Calculated properties

At the r2SCAN level, Cs2TlMg2F7 (I4/mmm) shows a mean Bader effective charge Q<sub>B</sub> of Cs of 0.90 e, a mean Bader effective charge Q<sub>B</sub> of Tl of 0.87 e, a mean Bader effective charge Q<sub>B</sub> of Mg of 1.80 e and a mean Bader effective charge Q<sub>B</sub> of F of -0.89 e. At the r2SCAN level, sodium strontium gadolinium fluoride (Na<sub>2</sub>SrGdF<sub>8</sub>) (I-4m2, No. 119) shows a mean Bader effective charge Q<sub>B</sub> of Na of 0.91 e, a mean Bader effective charge Q<sub>B</sub> of Sr of 1.72 e, a mean Bader effective charge Q<sub>B</sub> of Gd of 2.43 e and a mean Bader effective charge Q<sub>B</sub> of F of -0.75 e. At the r2SCAN level, cesium calcium bismuth fluoride (CsCaBiF<sub>6</sub>) (Imma, No. 74) shows a mean Bader effective charge Q<sub>B</sub> of Cs of 0.94 e, a mean Bader effective charge Q<sub>B</sub> of Ca of 1.68 e, a mean Bader effective charge Q<sub>B</sub> of Bi of 2.25 e and a mean Bader effective charge Q<sub>B</sub> of F of -0.81 e. According to r2SCAN, Hf<sub>2</sub>Ir<sub>3</sub>Al intermetallic (P6<sub>3</sub>/mmc, No. 194) has a mean Bader effective charge Q<sub>B</sub> of Hf of 1.73 e, a mean Bader effective charge Q<sub>B</sub> of Ir of -1.84 e and a mean Bader effective charge Q<sub>B</sub> of Al of 2.07 e. At the r2SCAN level, Y<sub>12</sub>Cu<sub>6</sub>Bi intermetallic (Im-3, No. 204) shows a mean Bader effective charge Q<sub>B</sub> of Y of 1.22 e, a mean Bader effective charge Q<sub>B</sub> of Cu of -1.94 e and a mean Bader effective charge Q<sub>B</sub> of Bi of -2.11 e. At the r2SCAN level, Y<sub>2</sub>TaIr<sub>4</sub>Ga<sub>3</sub> intermetallic (P-4m2, No. 115) shows a mean Bader effective charge Q<sub>B</sub> of Y of 1.84 e, a mean Bader effective charge Q<sub>B</sub> of Ta of 1.38 e, a mean Bader effective charge Q<sub>B</sub> of Ir of -1.51 e and a mean Bader effective charge Q<sub>B</sub> of Ga of 0.33 e. At the r2SCAN level, Y<sub>2</sub>Pt<sub>4</sub>InAl<sub>3</sub> intermetallic (P-4m2, No. 115) shows a mean Bader effective charge Q<sub>B</sub> of Y of 1.84 e, a mean Bader effective charge Q<sub>B</sub> of Pt of -2.34 e, a mean Bader effective charge Q<sub>B</sub> of In of 0.29 e and a mean Bader effective charge Q<sub>B</sub> of Al of 1.80 e. At the r2SCAN+rVV10 level, rubidium thallium silver chloride (RbTlAgCl<sub>3</sub>) (P2<sub>1</sub>/m, No. 11) shows a mean Bader effective charge Q<sub>B</sub> of Rb of 0.86 e, a mean Bader effective charge Q<sub>B</sub> of Tl of 0.73 e, a mean Bader effective charge Q<sub>B</sub> of Ag of 0.52 e and a mean Bader effective charge Q<sub>B</sub> of Cl of -0.70 e. At the r2SCAN level, CsYZnO3 (Cmcm) shows a mean Bader effective charge Q<sub>B</sub> of Cs of 0.84 e, a mean Bader effective charge Q<sub>B</sub> of Y of 2.20 e, a mean Bader effective charge Q<sub>B</sub> of Zn of 1.15 e and a mean Bader effective charge Q<sub>B</sub> of O of -1.40 e. At the r2SCAN+U+rVV10 level, sodium vanadium bromide (Na<sub>2</sub>VBr<sub>4</sub>) (Cmmm, No. 65) shows a mean Bader effective charge Q<sub>B</sub> of Na of 0.87 e, a mean Bader effective charge Q<sub>B</sub> of V of 1.35 e and a mean Bader effective charge Q<sub>B</sub> of Br of -0.77 e. At the r2SCAN level, ThNi<sub>2</sub>Sn<sub>2</sub> intermetallic (P4/nmm, No. 129) shows a mean Bader effective charge Q<sub>B</sub> of Th of 1.75 e, a mean Bader effective charge Q<sub>B</sub> of Ni of -0.68 e and a mean Bader effective charge Q<sub>B</sub> of Sn of -0.19 e. According to r2SCAN, InN (indium nitride) has a mean Bader effective charge Q<sub>B</sub> of In of 1.55 e and a mean Bader effective charge Q<sub>B</sub> of N of -1.55 e. According to r2SCAN, Sr<sub>2</sub>PdAu<sub>3</sub>Ga<sub>4</sub> intermetallic (P-4m2, No. 115) has a mean Bader effective charge Q<sub>B</sub> of Sr of 1.44 e, a mean Bader effective charge Q<sub>B</sub> of Pd of -0.69 e, a mean Bader effective charge Q<sub>B</sub> of Au of -1.16 e and a mean Bader effective charge Q<sub>B</sub> of Ga of 0.32 e. At the r2SCAN level, Sr2AgAl7 (P-4m2) shows a mean Bader effective charge Q<sub>B</sub> of Sr of 1.33 e, a mean Bader effective charge Q<sub>B</sub> of Ag of -1.28 e and a mean Bader effective charge Q<sub>B</sub> of Al of -0.20 e. According to r2SCAN, Mg4Pd7Pt (P-1) has a mean Bader effective charge Q<sub>B</sub> of Mg of 1.59 e, a mean Bader effective charge Q<sub>B</sub> of Pd of -0.77 e and a mean Bader effective charge Q<sub>B</sub> of Pt of -0.99 e. At the r2SCAN+rVV10 level, manganese uranium selenide (MnUSe<sub>4</sub>) (P2/m, No. 10) shows a mean Bader effective charge Q<sub>B</sub> of Mn of 1.16 e, a mean Bader effective charge Q<sub>B</sub> of U of 1.96 e and a mean Bader effective charge Q<sub>B</sub> of Se of -0.78 e. At the r2SCAN+rVV10 level, UCI (C2/m, No. 12) shows a mean Bader effective charge Q<sub>B</sub> of U of 1.83 e, a mean Bader effective charge Q<sub>B</sub> of C of -1.24 e and a mean Bader effective charge Q<sub>B</sub> of I of -0.59 e. At the r2SCAN+U level, Li<sub>2</sub>Ni(PO<sub>4</sub>)F (Pnma, No. 62) shows a mean Bader effective charge Q<sub>B</sub> of Li of 0.91 e, a mean Bader effective charge Q<sub>B</sub> of Ni of 1.41 e, a mean Bader effective charge Q<sub>B</sub> of P of 3.88 e, a mean Bader effective charge Q<sub>B</sub> of O of -1.57 e and a mean Bader effective charge Q<sub>B</sub> of F of -0.83 e. According to r2SCAN, Zr<sub>3</sub>Rh<sub>2</sub>Pd intermetallic (P4/mmm, No. 123) has a mean Bader effective charge Q<sub>B</sub> of Zr of 1.56 e, a mean Bader effective charge Q<sub>B</sub> of Rh of -1.61 e and a mean Bader effective charge Q<sub>B</sub> of Pd of -1.44 e. According to r2SCAN, cubic Laves phase PrMg<sub>2</sub> has a mean Bader effective charge Q<sub>B</sub> of Pr of 0.78 e and a mean Bader effective charge Q<sub>B</sub> of Mg of -0.39 e. At the r2SCAN+rVV10 level, C<sub>3</sub>H<sub>5</sub>ClN<sub>2</sub>O (P2<sub>1</sub>/c, No. 14) shows a mean Bader effective charge Q<sub>B</sub> of C of 0.64 e, a mean Bader effective charge Q<sub>B</sub> of H of 0.34 e, a mean Bader effective charge Q<sub>B</sub> of O of -0.73 e, a mean Bader effective charge Q<sub>B</sub> of N of -1.06 e and a mean Bader effective charge Q<sub>B</sub> of Cl of -0.76 e. According to r2SCAN, scandium titanium oxide (Sc<sub>4</sub>Ti<sub>3</sub>O<sub>12</sub>) (P1, No. 1) has a mean Bader effective charge Q<sub>B</sub> of Sc of 2.11 e, a mean Bader effective charge Q<sub>B</sub> of Ti of 2.35 e and a mean Bader effective charge Q<sub>B</sub> of O of -1.29 e. According to r2SCAN+rVV10, YbS2Cl2 (P-1) has a mean Bader effective charge Q<sub>B</sub> of Yb of 1.78 e, a mean Bader effective charge Q<sub>B</sub> of S of -0.13 e and a mean Bader effective charge Q<sub>B</sub> of Cl of -0.77 e. According to r2SCAN, Ag<sub>4</sub>SO<sub>4</sub> (I-42m, No. 121) has a mean Bader effective charge Q<sub>B</sub> of Ag of 0.38 e, a mean Bader effective charge Q<sub>B</sub> of S of 4.03 e and a mean Bader effective charge Q<sub>B</sub> of O of -1.39 e.